{"formula": "Al6NbTi", "sg": "Cmme", "xc": "vdW-DF-cx", "calculated VBM–CBM gap [eV]": 0.00}
{"formula": "W3S2Se2Te2", "sg": "P3m1", "case": "at 0.5 GPa", "xc": "evGW@r2SCAN", "calculated VBM–CBM gap [eV]": 1.09}
{"formula": "C7H10O5", "sg": "P21", "xc": "DD-RSH-CAM", "calculated VBM–CBM gap [eV]": 9.72}
{"formula": "ordered InGeTe0.75S0.25", "sg": "Pm", "xc": "HSE06+D3(BJ)", "calculated VBM–CBM gap [eV]": 0.45}
{"formula": "Ba2SrLu4O9", "sg": "R32", "case": "at 20 GPa", "xc": "HSE06", "calculated VBM–CBM gap [eV]": 4.96}
{"formula": "HfAg2Cs2Se4", "sg": "C222", "xc": "HSE06", "calculated VBM–CBM gap [eV]": 2.73}
{"formula": "ZrSrO3", "sg": "R3c", "case": "in the unit cell of SrTiO3", "xc": "DD-RSH-CAM", "calculated VBM–CBM gap [eV]": 7.16}
{"formula": "Ruddlesden-Popper SnBa2O4", "sg": "I4/mmm", "case": "+2% [110] uniaxial strain", "xc": "r2SCANh", "calculated VBM–CBM gap [eV]": 4.25}